Simulation summary

When monoclinic O3 Pt2 S5 Ti2 (Cm) is calculated with SevenNet-0 (machine-learned potential) (remark: doubtful: the cell and its end members may not have kept one structure), the enthalpy of mixing ΔH_mix from the I41md end members TiPtO4 and TiPtS4 is 23.35 meV atom⁻¹.